DFT results

Crystal; System; Method; Remark; net Mo loading per cycle at T = 100 °C [atoms/nm²]; net Mo loading per cycle at T = 200 °C [atoms/nm²]
thermal ALD of Mo on Mo(110) from Mo((CH3)3CN)2Cl2, then H2O; doses: 10 Pa for 2 s then 100 Pa for 10 s, with 5 s purges; a mean-field microkinetic model on optB88-vdW//rev-vdW-DF2 (worse than guessing on published processes); "this model missed its lab check; the model has no sink for the precursor's carbon, so any that stays limits growth; saturation is unsure, as dense layers rebuild the surface; no growth of Mo, with solid C favoured; that may be false, as this functional puts deposition too far uphill"; 0.00; 0.00